DFT results

With PBEsol ΔSCF on r²SCAN+rVV10 geometries, we obtain for a surface O atom (bonded to Ir, and to Hf of the adsorbate; 0.8 Å above the adsorbate-free surface's top heavy atom) beside reacted HfI4 (split into HfI3 (on Ir and O) and I (on Ir)) on Ir(111), with a quarter layer of O in fcc hollows (2×2) (coverage 0.98 per nm²) (remark: its lab check passed, but had no case like this; other products may be lower) an O 1s core-level binding energy relative to E_F (calibrated against one experimental peak) of 529.29 eV.
Calculations on the reaction Si2H6* + I* → SiH3SiH2* + HI* on Si-terminated HfSi(210) (axes b < c < a) with rev-vdW-DF2 (remark: this method missed its lab check) yield an activation barrier with respect to the separately adsorbed reactants of 1.44 eV.
With RPBE//rev-vdW-DF2, we obtain for the bond-breaking step that turns adsorbed CH3N(CH3)CHCH2 into adsorbed CH3N(CH3)CCH2 plus hydrogen adatom on Al/Ni-terminated NiAl(110) (remark: not checked against measurements) a reaction energy for separately adsorbed reactants and products of 0.25 eV.
Calculations on the Al_As defect in monoclinic arsenic selenide (space group #14) (Wyckoff 4e, CN = 3 (Se), ⟨d⟩ = 2.42 Å, best-case growth for incorporation, μ − μ(element) = -2.13 eV for Al and 0 eV for As) with r²SCAN+rVV10 with HSE06 band edges (remark: not checked against measurements) yield an E_f(q = 0, E_F = E_VBM) of 0.76 eV and a defect formation energy E^f for a mid-gap Fermi level of 0.76 eV.
Calculations on the Al_Nb defect in niobium trialuminide (space group #139) (Strukturbericht D0_22) with LAK + defect scattering theory (remark: not checked against measurements; only the initial slope, as a whole at.% may add far less; may not be converged with the cell's size) yield an orientationally averaged specific residual resistivity (dilute limit) of 252 μΩ cm per at.%.
With PBE0-D3(BJ) on r²SCAN+rVV10 geometries, we obtain for the reaction B-O + NH3 → B-NH2 + H-O of one molecule with one B-O bond in BSG dielectric containing four boron atoms per 15 silicon atoms (represented by Si30B8O72) (one typical scissile bond of 1.36 Å, first coordination shell of the attacked B: 3 O, of the leaving O: 1 B and 1 Si subtending 125°) (remark: barely checked against measurements; the glass is a bond-switching model; probably about 0.2 eV too low, to judge by coupled cluster on molecules) a transition-state energy relative to the gas-phase molecule and pristine glass of 0.80 eV and an activation barrier ΔE‡ referenced to the molecule's most stable precursor state at the bond of 1.72 eV.
With ωB97M-V//r²SCAN+rVV10, we obtain for the reaction O-H* + AlMe2(OiPr) → O-AlMe(OiPr)* + CH4 (AlMe2(OiPr) = isopropoxodimethylaluminium) at a full inhibitor layer of (dimethylamino)trimethylsilane (bound by SiMe3(NMe2) + H* → SiC3H9* + C2H7N; 2.7 per nm²), less one molecule per cell, on amorphous Al2O3 with 7.2 OH per 100 Å² of surface (surface cell area 1.11 nm²) (remark: not checked against measurements; one patch of a glass that a learned potential made; the slab has a lower form) an energy of the transition state with respect to the separated reactants of -1.63 eV, a barrier height measured from the adsorbed state of 0.80 eV, an inhibitor-induced shift in transition-state energy (inhibited minus uninhibited surface, each at its best site) of 0.10 eV, an E(adsorbed products) − E(separated reactants) of -2.81 eV and an E(separated products) − E(separated reactants) of -3.69 eV.
Calculations on the P_O defect in m-zirconium dioxide (substitutional on Wyckoff letter e (multiplicity 4), CN(Zr) = 3, CN(O) = 1, overall mean neighbour distance 2.21 Å) with HSE yield a d_NN(P–O) at q = +5 of 1.57 Å, a P dopant offset from the lattice site at q = +5 of 1.33 Å, a d_NN(P–O) at q = +3 of 1.64 Å, a P dopant offset from the lattice site at q = +3 of 1.36 Å, a d_NN(P–O) at q = +1 of 1.74 Å and a P dopant offset from the lattice site at q = +1 of 1.38 Å.
With transition-state theory on HSE06-D3(BJ)//r²SCAN+rVV10 with a ωB97M-V cluster correction, we obtain for the etch step (*O)2GeF2 + HF(g) → (*O)GeF3 + *OH (HF breaking the Ge-O back bond; once the site has reacted with 1 HF; Ge in place of the reacting Si atom) on α-cristobalite SiO2(101) with 4.9 single silanols per nm² (1.63 nm² cell) (remark: r2SCAN+rVV10 missed its lab check on barriers) a log10 of the reaction rate per free site in s⁻¹ from the gas phase at 1 Torr and 25 °C of -3.6, a log10 of the reaction rate per free site in s⁻¹ from the gas phase at 1 Torr and 250 °C of -1.2, a log10 of the reaction rate per free site in s⁻¹ from the gas phase at 1 Torr and 600 °C of 0.1, a log₁₀[k(25 °C)/s⁻¹] for reaction from the adsorbed complex of -2.6, a log₁₀[k(250 °C)/s⁻¹] for reaction from the adsorbed complex of 3.8 and a log₁₀[k(600 °C)/s⁻¹] for reaction from the adsorbed complex of 7.1.
With PBE0-D3(BJ) on r²SCAN+rVV10 geometries, we obtain for the reaction Ga-O + H2 → Ga-H + H-O of one molecule with one Ga-O bond in glassy InGaZnO4 (at one 1.86 Å bond picked as typical, with the attacked Ga bonded to 4 O, and the leaving O to 2 Ga, 1 Zn and 1 In at angles of 83°, 98° and 116° to the bond) (remark: a learned potential made the glass) a calculated zone-center band gap of the bare supercell before adding the molecule of 3.24 eV and a calculated reactant-state energy gap of the cell at the Gamma point (molecule alongside) of 3.33 eV.
Calculations on the reaction MoOCl4* → MoCl4* + O* on Mo(110) precovered with 8.0 Cl per nm² (1.12 nm² cell) with rev-vdW-DF2 (remark: this method missed its lab check on clean surfaces' barriers; the layer rearranges into a higher form than its reference, and a lower one may exist; an adsorbed state may be short-lived) yield a forward activation barrier from the adsorbed reactant of 0.46 eV.
With r²SCAN-D4/SMD//B3LYP-D4, we obtain for aqueous hydrolysis of the silicon–nitrogen bond by H2O in silicon nitride modeled as the Si(NH2)(OH)2-N(SiH3)2 cluster (associative mechanism, in pure water, 3 extra water molecules treated explicitly) (remark: this method missed its lab check; ωB97M-V's Si-N barriers are far below those from measured etch rates) a Gibbs free energy barrier at 25 °C (largest rise from the reactants or any preceding minimum) of 44.9 kJ/mol and a log10 of the per-bond transition state theory rate in s⁻¹ at 25 °C in pure H2O of 4.9.
With ωB97M-V//ωB97X-D3(BJ), we obtain for e + BH3(THF) → BH2(THF)⁻ + H (gas-phase dissociative attachment, anion as a weakly bound complex of fragments) (thf: tetrahydrofuran) (remark: not checked against measurements; a ground state's spin is unsure) a thermochemical threshold E_th(0 K) of 4.83 eV.
Calculations on gaseous Mg(NCO)2 (name: bis(isocyanato)magnesium) with ωB97M-V//ωB97X-D3(BJ) (remark: not checked against measurements) yield a first vertical ionization energy of 10.76 eV, an IE_ad of 10.58 eV, an electron affinity (vertical) of 0.43 eV, an adiabatic electron affinity of 1.13 eV and a vertical photodetachment energy of the anion of 1.97 eV.
With r²SCAN-D4//ωB97X-D3(BJ), we obtain for the gas-phase dissociation InH(NEtMe) → InH + NEtMe (remark: not checked against measurements) a dissociation energy at 0 K of 1.10 eV.
Calculations on the reaction Ru(tmm)(CO)3 → Ru(tmm)(CO)2* + CO* (Ru(tmm)(CO)3 = tricarbonyl(trimethylenemethane)ruthenium) at a full inhibitor layer of butylphosphonic acid (bound by BuPO3H2 → PC4H10O3* + ½ H2; 5.4 per nm²) on pristine W(110) (surface cell area 1.48 nm²) with optB88-vdW//r²SCAN+rVV10 (remark: not checked against measurements; from a constrained structure, not a true saddle; the inhibitors move aside, over an unknown barrier) yield an energy of the transition state with respect to the separated reactants of 8.22 eV, a barrier height measured from the adsorbed state of 8.81 eV and an inhibitor-induced shift in transition-state energy (inhibited minus uninhibited surface, each at its best site) of 12.77 eV.